At the r2SCAN level, Y2Al2C3 (R-3m) shows a ΔHf of -0.48 eV/atom.